Computed values

compound & system & theory & remark & IR intensity per cell with the field normal to the surface [km/mol] \\
\hline
Q³ α-cristobalite SiO₂(101) surface (4.9 SiOH nm⁻²) & band of the O-H stretch of OH bonded to Si (one mode per cell) at the reacting site before the step O-SiMe3* + SiH2Cl2 → O-SiH2Cl* + SiMe3Cl (earlier: SiMe3(NMe2) binds at O-H and loses NMe2 as HNMe2), 1.6 nm² cell & r²SCAN+rVV10 & not checked against measurements & 29 \\